Calculated properties

At the PET-OMat-S (machine-learned potential) level, BaSr₂Ga₂Si₂(010) (Immm, no. 71) (12.1 Å thick layer) shows a surface energy per unit area of 0.65 J m⁻².